HfNbNi6 in P-6m2 / MACE-MPA-0 (machine-learned potential) / frequency of the lowest Γ-point optical mode (negative values denote imaginary frequencies) 98.41 cm⁻¹
NbW2ReS8 in Pmm2, +1.6% uniaxial strain along [001] / PBEsol / reciprocal of the direction-averaged inverse hole effective mass 0.690 m_e
ReMoO6 in Pmm2, -3% uniaxial strain along [010] / PBE / average DOS within approximately ±0.2 eV of the Fermi level 0.153 states/eV per atom
tetragonal O6 Pb2 Sn1 Ti1 in P4mm / HSE06 / calculated energy band gap 3.23 eV